Calculated properties

- TlHBr2, (100) film, about 7 Å thick (on the ordered crystal's own axes), with Cl for the outermost Br: r2SCAN ionization energy 6.40 eV
- monoclinic Ti<sub>4</sub>Mo (P2<sub>1</sub>/m, No. 11), (010) facet, 6.5 Å thick film: PBEsol work function 4.46 eV
- tetragonal potassium monoferrite (KFeO<sub>2</sub>) (I-42d, No. 122), silver dopant on a potassium site (Ag<sub>K</sub>), 1 in every 8 substituted: OFR2 calculated widest gap near the Fermi level 1.417 eV, calculated gap between filled and empty levels 1.417 eV
- IrRh2 (I41/amd), (001) surface, 22.8 Å film: TM (remark: doubtful: it includes the strain energy of another functional's geometry) surface energy 3.41 J/m²
- orthorhombic Rb<sub>2</sub>VCl<sub>3</sub>F (Immm, No. 71), (100) facet, 6.3 Å thick film: HSE06 (remark: not the ground state) calculated band gap 2.47 eV
- tetragonal In<sub>4</sub>GaNAs<sub>4</sub> (I-4, No. 82), (100) facet, 9.1 Å thick film: LDA (remark: doubtful: it includes the strain energy of another functional's geometry) surface energy 0.96 J/m²
- rhombohedral CoCu<sub>6</sub>Al (R-3m, No. 166), (11-20) facet, 6.0 Å thick film: HISS (remark: doubtful: it includes the strain energy of another functional's geometry) surface energy 1.48 J/m²
- scheelite gadolinium orthoniobate, (001) facet, 5.5 Å thick film: HSEsol electron affinity 2.51 eV
- Hf<sub>2</sub>ZrS<sub>4</sub>Se<sub>2</sub>, 2D form: HSE12 (remark: doubtful) electron affinity 4.75 eV
- cubic tantalum(II) oxide (TaO) (Pm-3m, No. 221), (110) facet, 9.9 Å thick film: r2SCAN mean distance to the nearest neighbour 2.016 Å, distance between the film's outermost nuclei 8.550 Å, shortest distance between two atoms 1.937 Å
- MgAg3Zn3 (P63/m): PET-MAD-S 1.6 (machine-learned potential) bulk modulus 84 GPa
- NiAu2Sn4 (C2/m), (001) surface, 11.5 Å film: PBEsol work function 4.45 eV
- orthorhombic Ni<sub>2</sub>AgSn (Ama2, No. 40), (100) facet, 8.8 Å thick film: HSE06 (remark: doubtful: it includes the strain energy of another functional's geometry) surface energy 0.97 J/m²
- triclinic In<sub>7</sub>N<sub>6</sub>As (P1, No. 1), neutral nitrogen vacancy (V<sub>N</sub>) (site 3 of 6), supercell of 28 atoms: r2SCAN+D4 density of states within about 0.4 eV of the Fermi level 0.141 states/eV per atom
- Ta4WC2N3 (Cm), neutral Ta vacancy (next to 4 C and 2 N), 30-atom cell: mBEEF density of states within about 0.4 eV of the Fermi level 0.324 states/eV per atom
- hexagonal Ba<sub>2</sub>Sr<sub>3</sub>In<sub>5</sub>Sn (P-6m2, No. 187), neutral indium-on-strontium antisite defect (In<sub>Sr</sub>) (5-fold site), 33-site supercell, all Δμ = 0 relative to the elemental phases: HSE06 (remark: doubtful: it includes the strain energy of another functional's geometry) formation energy 1.35 eV
- cubic NbMnFeAl (F-43m, No. 216), (110) facet, 6.2 Å thick film: PBEsol magnetic moment 0.57 μB per atom
- tetragonal CaBi (P4/mmm, No. 123), (110) facet, 13.1 Å thick film: BEEF-vdW work function 3.80 eV
- BaMgH4 (Cmcm), (110) surface, 7.9 Å film: PBEsol+D3(BJ) ionization energy 3.36 eV
- Sc2In3N5 (R3m), (11-20) surface, 7.0 Å film: r2SCAN+D3(BJ)-ATM+SOC (remark: doubtful: it includes the strain energy of another functional's geometry) surface energy 1.74 J/m²
- cubic MgNbIrNi (F-43m, No. 216), silver dopant on an iridium site (Ag<sub>Ir</sub>), 1 in every 8 substituted: PBEsol substitution energy 1.64 eV
- monoclinic Ta<sub>2</sub>MoS<sub>5</sub>Se (Cm, No. 8): r2SCAN+D3(BJ) bulk modulus 55 GPa
- Cd2CuP2O8 (P-1), (001) surface, 6.5 Å film: PBEsol magnetic moment 0.08 μB per atom
- orthorhombic LaCu<sub>2</sub>AsP (Cmcm, No. 63): PBEsol density of states within about 0.4 eV of the Fermi level 0.358 states/eV per atom, energy of mixing from LaCu2P2 and LaCu2As2 in the I4/mmm structure 0.656 meV/atom
- tetragonal Si<sub>4</sub>CGe<sub>3</sub> (P-4m2, No. 115), phosphorus dopant on a germanium site (P<sub>Ge</sub>) (site 1 of 2), 1 in every 12 substituted: BEEF-vdW (remark: doubtful: it includes the strain energy of another functional's geometry) substitution energy -0.37 eV
- NaCl-type gallium mononitride: HSE12 calculated band gap 2.28 eV; vs lab value: GaN (2H, P63mc): band gap = 3.39 eV (direct)
- Sc6ON4 (C2/m): r2SCAN density of states within about 0.4 eV of the Fermi level 0.274 states/eV per atom, shear modulus (Hill average) 131.2 GPa, Young's modulus (Hill average) 313.9 GPa, energy of mixing from Sc6N5 and Sc6O5 in the C2/m structure -39.25 meV/atom, Poisson's ratio (Hill average) 0.197, longitudinal speed of sound in a polycrystal 9.152 km/s
- monoclinic Na<sub>3</sub>VBr<sub>6</sub> (C2, No. 5): r2SCAN+D3(BJ) magnetic moment 0.20 μB per atom
- tetragonal Ba<sub>2</sub>NbO<sub>4</sub> (I4/mmm, No. 139), (001) facet, 6.6 Å thick film: optPBE-vdW (remark: doubtful: it includes the strain energy of another functional's geometry) surface energy 0.53 J/m²
- trigonal RbKZn<sub>2</sub>P<sub>2</sub> (P-3m1, No. 164), (11-20) facet, 10.1 Å thick film: LDA ionization energy 3.62 eV
- cubic Rb<sub>2</sub>LiCdF<sub>6</sub> (Fm-3m, No. 225), sodium dopant on a lithium site (Na<sub>Li</sub>), 1 in every 4 substituted: r2SCAN+D4 substitution energy 0.44 eV
- tetragonal PtSn<sub>4</sub> (P4/nbm, No. 125): r2SCAN formation energy -0.20 eV per atom